diffusion Monte Carlo on cohesion (with LDA's fixed nodes, against r²SCAN+rVV10) gives δ-yttrium(III) sulfide (P21/m, no. 11) a DMC correction to the cohesive energy of -0.05 eV/atom.

diffusion Monte Carlo on cohesion (with LDA's fixed nodes, against r²SCAN) predicts that CaLi2I4 (C2/m, no. 12) has a DMC correction to the cohesive energy of 0.09 eV/atom.

diffusion Monte Carlo on cohesion (with LDA's fixed nodes, against r²SCAN+rVV10) gives ScYSrTe4 (P2/m, no. 10) a DMC correction to the cohesive energy of -0.07 eV/atom.

diffusion Monte Carlo on cohesion (with LDA's fixed nodes, against r²SCAN+rVV10) predicts that YNa2RbI6 (R3, no. 146) has a DMC correction to the cohesive energy of -0.03 eV/atom.

diffusion Monte Carlo on cohesion (with LDA's fixed nodes, against r²SCAN) gives Al2TeSe2 (I41md, no. 109) a DMC correction to the cohesive energy of 0.06 eV/atom.

diffusion Monte Carlo on cohesion (with LDA's fixed nodes, against r²SCAN) gives thortveitite-type scandium disilicate a DMC correction to the cohesive energy of -0.01 eV/atom.

diffusion Monte Carlo on cohesion (with LDA's fixed nodes, against r²SCAN+rVV10) gives rock-salt BaS (Fm-3m) a DMC correction to the cohesive energy of -0.24 eV/atom.

diffusion Monte Carlo on cohesion (with LDA's fixed nodes, against r²SCAN) gives Mg2Cs3F7 (I4/mmm, no. 139) a DMC correction to the cohesive energy of 0.02 eV/atom.